{"formula": "Si", "case": "bromine substitutional (Br_Si)", "xc": "DD-RSH-CAM", "shortest Br–Si bond length, q = 0 [Å]": 2.56, "distance of the Br atom from the lattice site, charge 0 [Å]": 0.50}
{"formula": "β-Si3N4(0001) with 6.0 OH and 6.0 NH per nm²", "case": "reaction O-H* + MoO2Br2 → O-MoO2Br* + HBr, 1.50 nm² cell", "xc": "r2SCAN+rVV10", "remark": "the slab has a lower form", "H–Br separation at the saddle point for the bond that forms [Å]": 1.62, "Mo–O separation at the saddle point for the bond that forms [Å]": 1.95, "O–H separation at the saddle point for the bond that breaks [Å]": 1.32, "Mo–Br separation at the saddle point for the bond that breaks [Å]": 3.21, "lower bound on the saddle-point imaginary frequency [cm⁻¹]": 541, "ZPE correction to ETS (reference: separated reactants) [eV]": -0.16}
{"formula": "polar o-ZrO2 (Pca2_1) with a cation sublattice that is 6.25% Mo and 3.12% vacant, the vacancies compensating the Mo", "case": "relaxed lattice parameters and positions (zero stress), one Zr29Mo2O64 SQS, no configurational averaging", "xc": "DFT-LDA", "mean strain-clamped static permittivity, electronic plus ionic": 25.5, "εaa(0) at fixed strain, a being the long axis": 23.2, "strain-clamped static dielectric constant εbb": 26.8, "low-frequency dielectric constant along [001], the polar axis, at constant strain": 26.6}
{"formula": "GaAs", "case": "vacancy–silicon complex (V_As–Si_Ga), spin magnetic moments of 1 and 0 μB in charge states +1 and 0, respectively", "xc": "DD-r2SCAN", "remark": "one charge is never the lowest (negative U); such barriers missed their lab check, and real ones can be far lower", "ΔEb for e⁻ capture (Marcus), initial charge state +1 [eV]": 0.43, "Marcus barrier for hole capture in charge state 0 [eV]": 0.00}
{"formula": "CHCHCHCHCO adsorbed on Rh(111)", "xc": "rev-vdW-DF2", "remark": "this method missed its lab check", "formation energy w.r.t. CH4(g) + H2O(g) + H2(g) [eV]": 4.48}
{"formula": "aqueous conversion of [Ru(C3H6NO2)(H2O)4]²⁺ (octahedral, doublet, ligand bound by 1 amine N and 1 carboxyl O) to [Ru(C3H7NO2)(OH)(H2O)4]²⁺ (octahedral, doublet, ligand bound by 1 carboxyl O, protonated at amine N)", "case": "balanced by liquid water; ligand, in any protonation state: β-alaninate", "xc": "ωB97M-V/SMD//B3LYP-D4 with no outer waters", "remark": "not checked against measurements", "Gibbs energy change under standard-state conditions at 25 °C [kJ/mol]": 14.6}
{"formula": "bare W(110) versus hydroxylated monoclinic ZrO2(-111), with 4.5 bridging OH per nm²", "case": "initial uptake of tetrakis(dimethylamido)hafnium after the inhibitor aniline (100 Pa; a full layer wherever it stays), precursor at 10 Pa", "xc": "transition-state theory on r2SCAN+rVV10 (no better than guessing on published processes)", "remark": "this method missed its lab check on sticking probabilities; first steps on ideal surfaces, not a film's selectivity; this approach missed its lab check on selectivity; uptake on W(110) is rough", "base-10 logarithm of the uptake rate on W(110) relative to ZrO2 at 150 °C": -2.4}
{"formula": "regular Al-O bond near the interface of amorphous Al2O3 on β-Ga2O3(-201)", "case": "1.7 Å into the amorphous Al2O3 from interface 1, total charge 0, reaction: among the atoms of Al-O + H2, a step that breaks Al-O and forms Al-H", "xc": "HISS", "remark": "one path at one site in one model; an end point may not be fully relaxed; not checked against measurements", "final-state energy on the reaction path, measured from the unreacted neutral site and isolated H2 [eV]": 2.07}
{"formula": "gaseous AlEt", "case": "name: ethylaluminium", "xc": "PBE0-D3(BJ)//ωB97X-D3(BJ)", "vertical ionization energy [eV]": 7.43, "adiabatic ionisation energy [eV]": 7.33}
{"formula": "single Ir adatom on hydroxylated monoclinic HfO2(-111), with 2.3 terminal OH and 2.3 bridging OH per nm²", "case": "any adsorbate–surface reaction included", "xc": "rev-vdW-DF2", "remark": "the same calculation in r2SCAN+rVV10 missed its lab check; it reacts with the surface, and a lower structure may well be missing", "adsorption energy relative to the isolated gas-phase atom (positive = exothermic) [eV]": 3.71}
{"formula": "amorphous silicon oxycarbide with 9% C and no H (modelled as Si42C10O64)", "case": "reaction Si-O + H2 → Si-H + H-O of one molecule with one Si-O bond, at one 1.68 Å bond picked for a low product, with the attacked Si bonded to 3 O and 1 C, and the leaving O to 2 Si at an angle of 125° to the bond", "xc": "r2SCAN+rVV10", "remark": "not checked against measurements; the glass is a bond-switching model", "E(pre-reaction complex) − E(empty glass) − E(free molecule) [eV]": -0.12}
{"formula": "non-crystalline Al2O3 with 7.2 surface OH groups per square nanometer", "case": "reaction MoOF4 → MoOF3* + F* at a full inhibitor layer of acetic acid (bound by AcOH + OH* → C2H3O2* + H2O; 5.4 per nm²), less one molecule per cell,, supercell area 1.11 nm², p_gas = 10 Pa", "xc": "transition-state theory on HSE06-D3(BJ)//r2SCAN+rVV10", "remark": "not checked against measurements; one patch of a glass that a learned potential made; the reference layer relaxed to a lower form; the slab has a lower form; with estimated vibrations", "log10 of the first-order rate constant for reaction of the adsorbed species, in s⁻¹, at 400 °C": 2.9}
{"formula": "the gas-phase reaction [Zn(OMe)2]2 → 2 Zn(OMe)2", "xc": "a collision-limit estimate on PBE0-D3(BJ)", "remark": "not checked against measurements", "log10 of the upper-bound first-order rate constant (s⁻¹) in the high-pressure limit at 200 °C": 0.2, "log10 of the upper-bound first-order rate constant (s⁻¹) in the high-pressure limit at 300 °C": 3.4, "log10 of the upper-bound first-order rate constant (s⁻¹) in the high-pressure limit at 400 °C": 5.6}
{"formula": "Ar–Br pair (neutral atoms, isolated)", "case": "in the lowest electronic state located", "xc": "scalar-relativistic r2SCAN", "energy spacing of the two most stable electronic configurations identified at an interatomic distance of 0.8 Å [eV]": 0.86, "energy spacing of the two most stable electronic configurations identified at an interatomic distance of 1 Å [eV]": 0.43, "energy spacing of the two most stable electronic configurations identified at an interatomic distance of 1.1 Å [eV]": 0.55, "energy spacing of the two most stable electronic configurations identified at an interatomic distance of 1.2 Å [eV]": 0.94, "energy spacing of the two most stable electronic configurations identified at an interatomic distance of 2.6 Å [eV]": 0.77, "energy spacing of the two most stable electronic configurations identified at an interatomic distance of 2.8 Å [eV]": 0.45}
{"formula": "zincblende BP", "case": "arsenic dopant on a phosphorus site (As_P), charge state 0, defect concentration 1×10²⁰ cm⁻³, T = 300 K, within the RTA", "xc": "PBEsol (partly with r2SCAN force constants) + T-matrix and Boltzmann transport", "remark": "the same calculation in r2SCAN missed its lab check", "phonon frequency at 50% thermal conductivity accumulation [THz]": 3.4, "mean free path below which phonons carry 50% of the heat [nm]": 660}
{"formula": "the reaction Al(CH3)Cl* → Al(CH3)* + Cl* on Al-terminated γ-TiAl(110)", "xc": "r2SCAN+rVV10//rev-vdW-DF2", "remark": "this method puts whole depositions too far uphill; the slab's lower magnetic state isn't used", "reaction energy relative to isolated adsorbed species, without coadsorbate interactions [eV]": 0.15}